Computed values

triclinic Re₂SSeTe₂ (space group P-1, #2), sheet, 1 layer / r²SCAN (remark: doubtful) / electron effective mass: 3.04 m_0
Nb3S4 (space group P63/m), Fe substituting for Nb, 16.7% Fe / rSCAN / density of states within about 0.4 eV of the Fermi energy: 0.355 states/eV per atom / spin polarization near the Fermi level: -2.57 % / net spin magnetization integrated over the cell: 2.592 Bohr magnetons / highest spin magnetic moment among all atomic sites: 3.046 Bohr magnetons